| Crystal | Space group | System | Method | Remark | Result |
|---|---|---|---|---|---|
| PbGe8Si3 | P3m1 | - | HSEsol | - | calculated band gap 0.00 eV |
| ZnAsS3 | C2/m | +0.5% biaxial strain in the (001) plane | rVV10 | - | lowest optical phonon at the zone centre (negative if imaginary) 30.94 cm⁻¹ |
| Mo₃HfCN₃ | P4mm | fixed Ti₃HfCN₃ cell | PBEsol | - | density of states within about 0.2 eV of the Fermi level 0.535 states/eV per atom |
| Hf₂Ti₃Mn | R3̄m | - | MACE-MPA-0 (machine-learned potential) | - | formation energy -0.07 eV/atom |
| Zr₂GaP | Cmcm | - | PET-OMat-S (machine-learned potential) | - | formation energy -1.03 eV/atom |
| LiAlPb2O6 | R3 | - | LDA | doubtful: it includes the strain energy of another functional's geometry | formation energy -1.87 eV/atom |
| CuGeAsTe | R3m | - | vdW-DF3-opt2 | - | volume 25.0 Å³/atom |
| AgAsSe2 | R3m | on the lattice of NaAsSe2 | HSE06 | - | mean distance to the nearest neighbour 2.783 Å; mean distance from the Ag site to its 6 nearest neighbours 3.000 Å |